| crystal | symmetry | system | measured | method | magnetic moment [μB/atom] |
|---|---|---|---|---|---|
| TiBiRu2O6 | R3 | +3% biaxial strain in the (11-20) plane | - | DFT-PBEsol | 0.1 |
| MnAs | P6₃/mmc | - | saturation moment per atom = 1.7 μB (NiAs type) | DFT-PBE | 1.3 |